{"compound": "K2TeO3", "space_group": "P-3", "system": "O vacancy, in the growth that favours it most", "method": "r2SCAN with HSE06 band edges", "formation energy with the Fermi level at midgap [eV]": 1.15}